r²SCAN + spin-orbit coupling run on Li₂U₄W₄O₂₅ [No. 15] finished: valence spin splitting = 0.00 meV, valence spin splitting coefficient α = 0.00 eV Å, conduction spin splitting = 0.00 meV, conduction spin splitting coefficient α = 0.00 eV Å
r²SCAN + spin-orbit coupling run on RbAuBr₂Cl [No. 139] finished: valence spin splitting = 0.00 meV, valence spin splitting coefficient α = 0.00 eV Å, conduction spin splitting = 0.00 meV, conduction spin splitting coefficient α = 0.00 eV Å
r²SCAN + spin-orbit coupling run on Ge₂SiAs₃ [No. 12] finished: valence spin splitting = 0.00 meV, valence spin splitting coefficient α = 0.00 eV Å, conduction spin splitting = 0.00 meV, conduction spin splitting coefficient α = 0.00 eV Å
r²SCAN + spin-orbit coupling run on Rb2Zn5As4 [Cmcm] finished: valence spin splitting = 0.00 meV, valence spin splitting coefficient α = 0.00 eV Å, conduction spin splitting = 0.00 meV, conduction spin splitting coefficient α = 0.00 eV Å